Calculated properties

Q: What does scalar-relativistic MP2 give for the isolated neutral Zr–Tc diatomic system (lowest state found, referenced to the free atoms) (remark: not checked against measurements)?
A: The interatomic potential energy U(r) at r = 0.3 Å is 10343.3 eV, the interatomic potential energy U(r) at r = 0.6 Å is 1404.8 eV, the interatomic potential energy U(r) at r = 0.7 Å is 840.5 eV, the interatomic potential energy U(r) at r = 0.8 Å is 508.7 eV, the interatomic potential energy U(r) at r = 0.9 Å is 302.6 eV and the interatomic potential energy U(r) at r = 1 Å is 178.4 eV.

Task: estimate the scalar-relativistic ωB97M-V result for the isolated neutral Sc–Au diatomic system (lowest state found, referenced to the free atoms) (remark: not checked against measurements).
Answer: interatomic potential energy U(r) at r = 1.3 Å 40.34 eV, interatomic potential energy U(r) at r = 1.4 Å 26.01 eV, interatomic potential energy U(r) at r = 1.5 Å 16.55 eV, interatomic potential energy U(r) at r = 1.6 Å 10.39 eV, interatomic potential energy U(r) at r = 1.8 Å 3.262 eV and interatomic potential energy U(r) at r = 2 Å -0.012 eV

Q: What does scalar-relativistic Hartree-Fock give for the isolated neutral Cr–Sr diatomic system (lowest state found, referenced to the free atoms) (remark: not checked against measurements)?
A: The interatomic potential energy U(r) at r = 1.2 Å is 56.86 eV, the interatomic potential energy U(r) at r = 1.3 Å is 39.36 eV, the interatomic potential energy U(r) at r = 1.4 Å is 27.82 eV, the interatomic potential energy U(r) at r = 1.5 Å is 20.11 eV, the interatomic potential energy U(r) at r = 1.6 Å is 14.61 eV and the interatomic potential energy U(r) at r = 1.8 Å is 8.123 eV.

Task: estimate the scalar-relativistic CCSD(T) result for the isolated neutral Sb–La diatomic system (lowest state found, referenced to the free atoms) (remark: not checked against measurements).
Answer: interatomic potential energy U(r) at r = 0.45 Å 5120.5 eV, interatomic potential energy U(r) at r = 0.5 Å 3752.1 eV, interatomic potential energy U(r) at r = 0.6 Å 2062.9 eV, interatomic potential energy U(r) at r = 0.7 Å 1237.3 eV, interatomic potential energy U(r) at r = 0.8 Å 783.1 eV and interatomic potential energy U(r) at r = 1 Å 324.8 eV

Q: What does scalar-relativistic MP2 give for the isolated neutral Ga–Cs diatomic system (lowest state found, referenced to the free atoms) (remark: not checked against measurements)?
A: The interatomic potential energy U(r) at r = 2.8 Å is -0.157 eV.

Q: What does scalar-relativistic ωB97M-V give for the isolated neutral Li–K diatomic system (lowest state found, referenced to the free atoms) (remark: not checked against measurements)?
A: The interatomic potential energy U(r) at r = 0.25 Å is 952.5 eV, the interatomic potential energy U(r) at r = 0.3 Å is 656.5 eV, the interatomic potential energy U(r) at r = 0.35 Å is 463.4 eV, the interatomic potential energy U(r) at r = 0.4 Å is 334.6 eV, the interatomic potential energy U(r) at r = 0.45 Å is 247.7 eV and the interatomic potential energy U(r) at r = 0.5 Å is 188.1 eV.

Q: What does scalar-relativistic LDA give for the isolated neutral P–Ar diatomic system (lowest state found, referenced to the free atoms) (remark: not checked against measurements)?
A: The interatomic potential energy U(r) at r = 0.15 Å is 9664.3 eV, the interatomic potential energy U(r) at r = 0.2 Å is 5556.7 eV, the interatomic potential energy U(r) at r = 0.25 Å is 3499.5 eV, the interatomic potential energy U(r) at r = 0.3 Å is 2388.3 eV, the interatomic potential energy U(r) at r = 0.35 Å is 1730.0 eV and the interatomic potential energy U(r) at r = 0.4 Å is 1235.0 eV.

Task: estimate the scalar-relativistic r2SCAN result for an isolated pair of neutral C and Ba atoms (lowest electronic state found, relative to the separate atoms) (remark: not checked against measurements).
Answer: interatomic potential energy U(r) at r = 1 Å 62.06 eV, interatomic potential energy U(r) at r = 1.1 Å 37.83 eV, interatomic potential energy U(r) at r = 1.2 Å 22.41 eV, interatomic potential energy U(r) at r = 1.3 Å 12.76 eV, interatomic potential energy U(r) at r = 1.4 Å 6.723 eV and interatomic potential energy U(r) at r = 1.5 Å 2.939 eV

Q: What does scalar-relativistic ωB97M-V give for an isolated pair of neutral Be and Re atoms (lowest electronic state found, relative to the separate atoms) (remark: not checked against measurements; lacks spin-orbit coupling, which matters here)?
A: The interatomic potential energy U(r) at r = 0.7 Å is 160.1 eV, the interatomic potential energy U(r) at r = 0.8 Å is 96.57 eV, the interatomic potential energy U(r) at r = 0.9 Å is 59.06 eV, the interatomic potential energy U(r) at r = 1 Å is 36.96 eV, the interatomic potential energy U(r) at r = 1.1 Å is 23.39 eV and the interatomic potential energy U(r) at r = 1.2 Å is 14.98 eV.

Task: estimate the scalar-relativistic r2SCAN result for the isolated neutral Re–Hg diatomic system (lowest state found, referenced to the free atoms) (remark: not checked against measurements; lacks spin-orbit coupling, which matters here).
Answer: interatomic potential energy U(r) at r = 1.2 Å 135.6 eV, interatomic potential energy U(r) at r = 1.3 Å 88.97 eV, interatomic potential energy U(r) at r = 1.4 Å 59.33 eV, interatomic potential energy U(r) at r = 1.5 Å 39.89 eV, interatomic potential energy U(r) at r = 1.6 Å 26.86 eV and interatomic potential energy U(r) at r = 1.8 Å 12.14 eV

Q: What does scalar-relativistic ωB97M-V give for an isolated Si⁰–Si⁰ atom pair (lowest state found, referenced to the free atoms) (remark: not checked against measurements)?
A: The interatomic potential energy U(r) at r = 0.4 Å is 957.3 eV, the interatomic potential energy U(r) at r = 0.45 Å is 741.8 eV, the interatomic potential energy U(r) at r = 0.5 Å is 552.0 eV, the interatomic potential energy U(r) at r = 0.6 Å is 310.1 eV, the interatomic potential energy U(r) at r = 0.7 Å is 184.4 eV and the interatomic potential energy U(r) at r = 0.8 Å is 115.8 eV.

Task: estimate the scalar-relativistic PBE0 result for the isolated neutral Br–Ag diatomic system (lowest state found, referenced to the free atoms) (remark: not checked against measurements).
Answer: interatomic potential energy U(r) at r = 0.7 Å 798.8 eV, interatomic potential energy U(r) at r = 0.8 Å 491.7 eV, interatomic potential energy U(r) at r = 0.9 Å 300.3 eV, interatomic potential energy U(r) at r = 1 Å 183.3 eV, interatomic potential energy U(r) at r = 1.1 Å 113.3 eV and interatomic potential energy U(r) at r = 1.2 Å 70.99 eV

Q: What does scalar-relativistic PBE0 give for the isolated neutral W–Re diatomic system (lowest state found, referenced to the free atoms) (remark: not checked against measurements; lacks spin-orbit coupling, which matters here)?
A: The interatomic potential energy U(r) at r = 1.8 Å is -1.027 eV and the interatomic potential energy U(r) at r = 2 Å is -3.032 eV.

Q: What does scalar-relativistic r2SCAN give for the isolated neutral Na–Ca diatomic system (lowest state found, referenced to the free atoms) (remark: not checked against measurements)?
A: The interatomic potential energy U(r) at r = 1.5 Å is 10.65 eV, the interatomic potential energy U(r) at r = 1.6 Å is 7.713 eV, the interatomic potential energy U(r) at r = 1.8 Å is 4.358 eV, the interatomic potential energy U(r) at r = 2 Å is 2.680 eV, the interatomic potential energy U(r) at r = 2.2 Å is 1.719 eV and the interatomic potential energy U(r) at r = 2.4 Å is 1.112 eV.

Q: What does scalar-relativistic LDA give for an isolated pair of neutral Ca and Y atoms (lowest electronic state found, relative to the separate atoms) (remark: not checked against measurements)?
A: The interatomic potential energy U(r) at r = 0.25 Å is 8368.1 eV, the interatomic potential energy U(r) at r = 0.3 Å is 5503.1 eV, the interatomic potential energy U(r) at r = 0.35 Å is 3836.0 eV, the interatomic potential energy U(r) at r = 0.4 Å is 2663.7 eV, the interatomic potential energy U(r) at r = 0.45 Å is 1888.7 eV and the interatomic potential energy U(r) at r = 0.5 Å is 1384.2 eV.

Q: What does scalar-relativistic LDA give for the isolated neutral H–Si diatomic system (lowest state found, referenced to the free atoms) (remark: not checked against measurements)?
A: The interatomic potential energy U(r) at r = 1.2 Å is -2.083 eV.

Q: What does scalar-relativistic PBE0 give for the isolated neutral N–Re diatomic system (lowest state found, referenced to the free atoms) (remark: not checked against measurements; lacks spin-orbit coupling, which matters here)?
A: The interatomic potential energy U(r) at r = 0.8 Å is 134.2 eV, the interatomic potential energy U(r) at r = 0.9 Å is 74.39 eV, the interatomic potential energy U(r) at r = 1 Å is 40.11 eV, the interatomic potential energy U(r) at r = 1.1 Å is 20.11 eV, the interatomic potential energy U(r) at r = 1.2 Å is 8.302 eV and the interatomic potential energy U(r) at r = 1.3 Å is 1.216 eV.

Q: What does scalar-relativistic LDA give for the isolated neutral H–Br diatomic system (lowest state found, referenced to the free atoms) (remark: not checked against measurements)?
A: The interatomic potential energy U(r) at r = 0.6 Å is 46.96 eV, the interatomic potential energy U(r) at r = 0.7 Å is 25.62 eV, the interatomic potential energy U(r) at r = 0.8 Å is 12.77 eV, the interatomic potential energy U(r) at r = 0.9 Å is 5.045 eV, the interatomic potential energy U(r) at r = 1 Å is 0.462 eV and the interatomic potential energy U(r) at r = 1.1 Å is -2.188 eV.

Q: What does scalar-relativistic ωB97M-V give for the isolated neutral H–Sr diatomic system (lowest state found, referenced to the free atoms) (remark: not checked against measurements)?
A: The interatomic potential energy U(r) at r = 0.25 Å is 502.2 eV, the interatomic potential energy U(r) at r = 0.3 Å is 344.2 eV, the interatomic potential energy U(r) at r = 0.35 Å is 249.1 eV, the interatomic potential energy U(r) at r = 0.4 Å is 186.3 eV, the interatomic potential energy U(r) at r = 0.45 Å is 141.8 eV and the interatomic potential energy U(r) at r = 0.5 Å is 108.9 eV.

Q: What does scalar-relativistic MP2 give for an isolated pair of neutral N and La atoms (lowest electronic state found, relative to the separate atoms) (remark: not checked against measurements)?
A: The interatomic potential energy U(r) at r = 1.1 Å is 31.88 eV, the interatomic potential energy U(r) at r = 1.2 Å is 15.40 eV, the interatomic potential energy U(r) at r = 1.3 Å is 5.592 eV, the interatomic potential energy U(r) at r = 1.4 Å is -0.135 eV and the interatomic potential energy U(r) at r = 1.5 Å is -3.403 eV.

Task: estimate the scalar-relativistic PBE0 result for the isolated neutral F–Na diatomic system (lowest state found, referenced to the free atoms) (remark: not checked against measurements).
Answer: interatomic potential energy U(r) at r = 0.35 Å 719.9 eV, interatomic potential energy U(r) at r = 0.4 Å 503.8 eV, interatomic potential energy U(r) at r = 0.45 Å 359.1 eV, interatomic potential energy U(r) at r = 0.5 Å 260.7 eV, interatomic potential energy U(r) at r = 0.6 Å 145.4 eV and interatomic potential energy U(r) at r = 0.7 Å 87.92 eV

Q: What does scalar-relativistic PBE0 give for the isolated neutral Ge–W diatomic system (lowest state found, referenced to the free atoms) (remark: not checked against measurements)?
A: The interatomic potential energy U(r) at r = 0.35 Å is 8191.0 eV, the interatomic potential energy U(r) at r = 0.4 Å is 5548.6 eV, the interatomic potential energy U(r) at r = 0.45 Å is 3894.8 eV, the interatomic potential energy U(r) at r = 0.5 Å is 2800.6 eV, the interatomic potential energy U(r) at r = 0.6 Å is 1479.1 eV and the interatomic potential energy U(r) at r = 0.7 Å is 808.6 eV.

Q: What does scalar-relativistic r2SCAN give for the isolated neutral In–Re diatomic system (lowest state found, referenced to the free atoms) (remark: not checked against measurements; lacks spin-orbit coupling, which matters here)?
A: The interatomic potential energy U(r) at r = 1.1 Å is 179.4 eV, the interatomic potential energy U(r) at r = 1.2 Å is 117.6 eV, the interatomic potential energy U(r) at r = 1.3 Å is 77.89 eV, the interatomic potential energy U(r) at r = 1.4 Å is 51.41 eV, the interatomic potential energy U(r) at r = 1.5 Å is 34.00 eV and the interatomic potential energy U(r) at r = 1.6 Å is 22.42 eV.

Q: What does scalar-relativistic r2SCAN give for the isolated neutral V–Ir diatomic system (lowest state found, referenced to the free atoms) (remark: not checked against measurements)?
A: The interatomic potential energy U(r) at r = 0.7 Å is 689.7 eV, the interatomic potential energy U(r) at r = 0.8 Å is 389.5 eV and the interatomic potential energy U(r) at r = 0.9 Å is 225.4 eV.